{"formula": "vacant O site near the interface of (001)-oriented monoclinic HfO2 on amorphous SiO2", "case": "6.0 Å into the amorphous SiO2 from interface 1, total charge 0, reaction: Si-Si + H2O → Si-OH + H-Si", "xc": "RPBE + transition-state theory with a kT/h prefactor", "remark": "one path at one site in one model; may include a change elsewhere in the stack; not checked against measurements", "log10 of the zero-point-corrected forward rate per second (at 125 °C)": -7.6, "log10 of the zero-point-corrected forward rate per second (at 400 °C)": 1.0, "log10 of the zero-point-corrected reverse rate per second (at 125 °C)": -14.9, "log10 of the zero-point-corrected reverse rate per second (at 400 °C)": -3.3}
{"formula": "low-density non-crystalline InGaZnO4 (mass density 5.53 g/cm³)", "case": "O atom (bonded to 2 In and 1 Zn; 3.03 Å from the defect) at interstitial H (charge -1; as a hydroxyl; nearest metals Ga at 2.4 Å, Zn at 2.5 Å, In at 3.1 Å, Ga at 3.4 Å and Zn at 3.6 Å)", "xc": "LAK on r2SCAN geometries", "remark": "such values missed their lab check; a learned potential made the glass; metals trap two of the electrons, and in HSE06 such forms are almost never as stable as charge +1; includes a lasting rearrangement of the glass", "quadrupole coupling C_Q of ¹⁷O [MHz]": 3.73}
{"formula": "H loss from cyclo[CH(O)CHCHCHCH]* to the surface, giving cyclo[CCHCH(O)CHCH]* + H*, on Ru(10-11)", "xc": "optB88-vdW//rev-vdW-DF2", "remark": "not checked against measurements", "reaction energy (each species adsorbed separately) [eV]": 0.06}
{"formula": "reaction Ir(acac)(CO)2(g) → Ir(s) + CH3C(O)CHCCH2(g) + 1/2 CO2(g) + 3/2 CO(g) + 1/2 H2O(g)", "case": "acac: acetylacetonate", "xc": "ωB97M-V with measured sublimation enthalpies", "remark": "this method missed its lab check", "reaction enthalpy at 298 K [eV]": 1.98}
{"formula": "pyrite-type PdSb2", "case": "structure optimized with r2SCAN", "xc": "HSE06 + Boltzmann transport with a constant relaxation time", "remark": "the same calculation in r2SCAN missed its lab check on Hall coefficients for a constant mean free path", "ordinary weak-field Hall coefficient at 295 K (negative if electron-like) [×10⁻¹⁰ m³/C]": 0.584}
{"formula": "P at the Cu site of the metastable Σ5 (310)[001] symmetric tilt boundary in θ-phase CuAl2", "case": "1 solute atom per 0.91 nm²", "xc": "RPBE", "remark": "not checked against measurements", "Rice-Wang change in the work of separation per solute atom (negative if embrittling) (solute at its most stable site on either fracture surface) [eV]": -0.53}
{"formula": "gas-phase dissociative ionization e⁻ + Mg(NHMe)2 → Mg(NHMe) + NHMe⁺ (rearranged) + 2 e⁻", "xc": "ωB97M-V//ωB97X-D3(BJ)", "remark": "not checked against measurements", "thermochemical threshold energy at 0 K [eV]": 9.17}
{"formula": "zinc-blende BN", "case": "B-site As, defect charge +1, spin moment 1 μB, 1×10²⁰ defects per cm³, 300 K, BTE-RTA, phonon-electron scattering not included", "xc": "r2SCAN + T-matrix and Boltzmann transport", "remark": "this method missed its lab check on dopants that give free carriers; the defect's scattering is probably a little low; leaves out scattering by the defect's spin or reorientation", "phonon frequency (below which 50% of the heat is carried) [THz]": 9.8, "phonon mean free path (below which 50% of the heat is carried) [nm]": 100}
{"formula": "monoclinic HfO2", "sg": "P21/c", "case": "baddeleyite cell with a < b < c and monoclinic angle 100°, compressed in the [010] direction, free to deform laterally and in shear", "xc": "r2SCAN", "transverse strain (along [100], at 0.8% compressive strain) [%]": 0.4, "transverse strain (along [100], at 2% compressive strain) [%]": 0.8, "transverse strain (along [100], at 4% compressive strain) [%]": 1.5, "transverse strain (along [100], at 6% compressive strain) [%]": 2.1, "transverse strain (along [100], at 8% compressive strain) [%]": 2.7, "transverse strain (along [100], at 9% compressive strain) [%]": 3.0}
{"formula": "wurtzite AlN", "sg": "P63mc", "case": "Ni on Al's site, net spin 2 μB at charge +1 and 3 μB at charge 0", "xc": "HSE06", "mass-weighted displacement ΔQ between the charge states (+1/0) [amu^½ Å]": 0.90, "largest displacement of an atom between the charge states (+1/0) [Å]": 0.07}
{"formula": "surface reaction MoCl4_ads → MoCl3_ads + Cl_ads on Mo(110) with 23.2 × 10¹⁴ cm⁻² of preadsorbed B", "case": "surface cell area 1.12 nm²", "xc": "optB88-vdW//rev-vdW-DF2", "remark": "the same calculation in rev-vdW-DF2 missed its lab check on clean surfaces' barriers; the barrier may be too low, as DFT didn't follow the whole path", "energy of the transition state relative to the gas-phase reactant [eV]": -2.86, "energy of the transition state less that on the clean surface, both relative to the gas [eV]": 2.61}
{"formula": "the gas-phase ion-pair formation e⁻ + H3PO3 → HOPHO2⁺ (rearranged) + H⁻ + e⁻", "case": "parent molecule: phosphonic acid", "xc": "PBE0-D3(BJ)//ωB97X-D3(BJ)", "remark": "not checked against measurements", "thermochemical threshold energy at 0 K [eV]": 11.34}
{"formula": "hexagonal SiC", "sg": "P63mc", "case": "sulfur occupying the silicon site at a triple Shockley fault with (5,3) stacking on the (0001) plane, 4H, Zhdanov notation read toward the Si face, charge state 0, relative to the same defect on the bulk cubic site", "xc": "PBEsol on rescaled r2SCAN geometries (VASP)", "remark": "not checked against measurements; a lower structure may be missing", "site energy (0.9 Å from the fault's middle towards the anion face, in cubic stacking) [eV]": -0.151, "site energy (1.6 Å from the fault's middle towards the cation face, in hexagonal stacking) [eV]": 0.003}
{"formula": "oxidative-addition intermediate in the homogeneous gas reaction between Ru(CH2CHCHCH2)(CO)2 and H2 that produces RuH2(CH2CHCHCH2)(CO)2", "case": "in the singlet state, with the new bonds and those yet to be cleaved", "xc": "ωB97X-D3(BJ)", "entropy at 298 K and 1 bar relative to the separated reactants [J/(mol K)]": -123.6, "total Hirshfeld charge on the first reactant's atoms [e]": -0.02}
{"formula": "dissociative electron ionisation of an isolated SiF3 molecule into SiF2⁺, atomic fluorine and 2 outgoing electrons", "xc": "PBE0-D3(BJ)//ωB97X-D3(BJ)", "remark": "not checked against measurements", "thermochemical threshold energy at 0 K [eV]": 15.12}
{"formula": "C2H5 adspecies on the Al termination of RuAl(100)", "xc": "optB88-vdW//rev-vdW-DF2", "remark": "the same calculation in rev-vdW-DF2 missed its lab check", "formation energy (against CH4(g) and H2(g)) [eV]": 0.67}
{"formula": "orthorhombic BaRhIn2", "sg": "Cmcm", "case": "structure optimized with r2SCAN, axes chosen so that b > c > a", "xc": "PBEsol + Boltzmann transport with a constant mean free path", "remark": "not checked against measurements", "transverse orbital magnetoresistance Δρ/ρ (averaged over three axes, with field times mean free path at 100 T nm) [%]": 2.6, "transverse orbital magnetoresistance Δρ/ρ (averaged over three axes, with field times mean free path at 1000 T nm) [%]": 58, "longitudinal orbital magnetoresistance Δρ/ρ (averaged over three axes, with field times mean free path at 100 T nm) [%]": 1.2, "longitudinal orbital magnetoresistance Δρ/ρ (averaged over three axes, with field times mean free path at 1000 T nm) [%]": 17}
{"formula": "an isolated pair of neutral Ar and Tl atoms", "case": "lowest electronic state found", "xc": "scalar-relativistic r2SCAN", "highest occupied orbital energy (0.3 Å apart) [eV]": -3.06, "highest occupied orbital energy (0.35 Å apart) [eV]": -3.02, "highest occupied orbital energy (0.4 Å apart) [eV]": -2.44, "highest occupied orbital energy (0.45 Å apart) [eV]": -2.12, "highest occupied orbital energy (0.5 Å apart) [eV]": -2.25, "highest occupied orbital energy (0.6 Å apart) [eV]": -3.55}
{"formula": "β-Si3N4(0001) termination carrying 6.0 NH2 + 6.0 NH per nm²", "case": "C atom (in C2H4O; bonded to H, O and C, and to N of the surface) of reacted MeCHO (turned into C2H6NO (with NH2 from the slab, on Si)), adsorbed at an areal density of 0.67/nm²", "xc": "HSE06 ΔSCF on r2SCAN+rVV10 geometries", "remark": "its lab check passed, but had no case like this; other products may be lower", "core-level C 1s binding energy (from the vacuum level of the adsorbate-free surface, calibrated to one measured line) [eV]": 291.18}
{"formula": "hydrogen-terminated silicon (111) surface (one H per topmost atom) after uptake of 2.6 HCl per square nanometer", "case": "recoil ejection of Cl from the surface, outermost Cl atom with 1 Cl-Si bond to the surface, 3.997 eV recoil along the outward surface normal, 1.15 nm² cell, 0 K, single trajectory", "xc": "r2SCAN molecular dynamics", "greatest force pulling the Cl back [eV/Å]": 2.47, "rise of the Cl at the greatest force [Å]": 1.52, "angle of its flight from the normal (as the Cl3Si comes clear) [degrees]": 51, "kinetic energy of its lateral motion (as the Cl3Si comes clear) [eV]": 0.11, "kinetic energy of its rotation and vibration (as the Cl3Si comes clear) [eV]": 0.50, "kinetic energy of the slab (as the Cl3Si comes clear) [eV]": 0.30}
{"formula": "the reaction SiH2CH3* → SiHCH3* + H* on Si-terminated TaSi2(10-12)", "xc": "harmonic transition-state theory on r2SCAN+rVV10//rev-vdW-DF2", "remark": "the same calculation in rev-vdW-DF2 missed its lab check on barriers; the surface itself rearranges; further bonds break past the saddle", "log10 of the backward rate constant in s⁻¹ (300 °C, per site at unit coverages)": 9.5}
{"formula": "the aqueous cleavage of the Si-H bond of SiH3-H by F⁻", "case": "3 further explicit waters, etchant at 1 mol/L, associative path", "xc": "r2SCAN-D4/SMD//B3LYP-D4", "remark": "this method missed its lab check", "Gibbs energy barrier at 25 °C (largest rise from the reactants or any minimum reached first) [kJ/mol]": 90.8, "log10 of the Eyring rate per bond in s⁻¹ (25 °C, 1 mol/L of etchant)": -3.1}
{"formula": "bare Cu(110) following chlorine adsorption, 8.4 × 10¹⁴ cm⁻² Cl added", "case": "reaction 1/2 Cl2(g) → Cl(surface), 0.72 nm² surface cell", "xc": "rev-vdW-DF2//r2SCAN+rVV10", "remark": "r2SCAN+rVV10 missed its lab check", "mean reaction energy (from zero up to this coverage) [eV]": -1.98, "mean reaction energy (from 5.6 per nm² up to this coverage) [eV]": -1.48}
{"formula": "a-In–Ga–Zn–O with cation ratio In:Ga:Zn = 3:1:2", "case": "H atom (of a hydroxyl; nearest O at 0.981 and 1.83 Å; its O has Zn at 2.07 Å (which has 4 O), In at 2.12 Å (5 O)) at interstitial H (charge +1; as a hydroxyl; nearest metals Zn at 2.4 Å, In at 2.7 Å, In at 2.7 Å, In at 2.7 Å and Ga at 3.4 Å)", "xc": "HSE06 on r2SCAN geometries", "remark": "such values missed their lab check, which had only other elements; a learned potential made the glass", "quadrupole coupling C_Q of ²H [MHz]": 0.246, "field-gradient asymmetry η": 0.09}
{"formula": "C solute at the Rh Σ5(210)[001] STGB (fcc)", "case": "interstitial segregant, 6.19 atoms/nm² of boundary", "xc": "LAK + Landauer transport", "remark": "the same calculation in r2SCAN missed its lab check on pure metals' clean boundaries", "specific resistance added to the clean boundary's [fΩ m²]": 0.244, "specific resistance [fΩ m²]": 0.546, "mean electron reflection probability [%]": 56.4, "Landauer conductance per area [×10¹⁵ S/m²]": 1.034}
{"formula": "the gas-phase dissociation B(O)Me → BO + CH3", "xc": "ωB97M-V//ωB97X-D3(BJ)", "remark": "not checked against measurements", "bond dissociation energy at 0 K [eV]": 5.02}
{"formula": "dried amorphous SiO2 surface with strained, exposed Si and a free OH density of 1.4 nm⁻²", "case": "C atom (bonded to 3 C and Ru; one of 3 alike) of intact adsorbed (2,4-dimethylpentadienyl)(ethylcyclopentadienyl)ruthenium, adsorbed at an areal density of 0.69/nm²", "xc": "PBEsol ΔSCF on r2SCAN+rVV10 geometries", "remark": "its lab check passed, but had no case like this; one small patch, and a learned potential made the glass; the surface is metastable, as it has a lower form", "core-level C 1s binding energy (from the vacuum level of the adsorbate-free surface, calibrated to one measured line) [eV]": 292.01}
{"formula": "amorphous gallium-zinc oxide (1:1 Ga:Zn)", "case": "O atom (bonded to 1 Ga and 3 Zn; 2.89 Å from the defect) at an O vacancy holding one H (charge +1; as H on metal; the missing O was bonded to 3 Ga; nearest metals Ga at 1.7 Å, Ga at 2.0 Å, Ga at 2.7 Å, Zn at 3.2 Å and Zn at 3.2 Å)", "xc": "r2SCAN", "remark": "not checked against measurements; a learned potential made the glass; without the cell's charged background, about 0.2 eV higher per unit of positive charge; with the core hole its sign may differ", "initial-state O 1s binding-energy shift (relative to its element's mean in the defect-free film) [eV]": 0.49, "initial-state O 1s binding-energy shift (relative to the same atom without the defect) [eV]": 0.10}
{"formula": "HBr-adsorbed anatase TiO2(101) (5.2 HBr/nm², initially bare)", "case": "1.16 nm² surface cell", "xc": "r2SCAN+rVV10", "mean Bader charge before the modification (surface O bonded to 1 H of the added atoms) [e]": -1.04, "mean Bader charge after the modification (surface O bonded to 1 H of the added atoms) [e]": -1.24, "mean length of the intact back bonds to Ti before the modification (surface O bonded to 1 H of the added atoms) [Å]": 1.829, "mean length of the intact back bonds to Ti after the modification (surface O bonded to 1 H of the added atoms) [Å]": 1.982}
{"formula": "gas-phase reaction Cu3Cl3 → 3 CuCl", "xc": "rev-vdW-DF2//PBE0-D3(BJ)", "remark": "not checked against measurements", "dissociation enthalpy at 298 K [kJ/mol]": 528.5}
{"formula": "gas-phase dissociative electron attachment e⁻ + SiEt(OMe) → SiEt + OCH3⁻", "xc": "PBE0-D3(BJ)//ωB97X-D3(BJ)", "remark": "not checked against measurements", "thermochemical threshold energy at 0 K [eV]": 3.07}
{"formula": "diamond-cubic Ge", "sg": "Fd-3m", "case": "Hf on a lattice site, Δμi = 0 for all elements, relative to the elemental phases", "xc": "HSE06", "remark": "an unsure finite-size correction; a hybrid suits this metal reservoir poorly; not checked against measurements", "formation energy with Fermi level in mid gap [eV]": 2.13, "most stable charge with Fermi level in mid gap [e]": 0.00, "formation energy with Fermi level at valence band top (charge 0) [eV]": 2.13}